Calculated properties

4H-SiC (space group P6$_3$mc), calcium dopant on a silicon site, 4H polytype, charge -1, spin 1/2, on the quasi-cubic site of Si, about Cs symmetry, nucleus: Si with 4 C at 1.85 to 1.89 Å, 4.44 Å from the atom with the most spin, mean of 2 alike
functional: HSE06
site spin magnetisation (Voronoi-cell integration): 0.010 electrons
integrated p spin density inside the atomic PAW sphere: 0.006 electrons
d contribution to the site's PAW-sphere spin magnetisation: 0.002 electrons

m-HfO$_2$, defect pair of an aluminum dopant on a hafnium site and a tungsten dopant on a hafnium site, charge -1, spin 1, about C1 symmetry, nucleus: Hf with 7 O at 2.04 to 2.25 Å, 3.45 Å from the atom with the most spin
functional: DD-PBE0 on HSE06 geometries
site spin magnetisation (Voronoi-cell integration): 0.006 electrons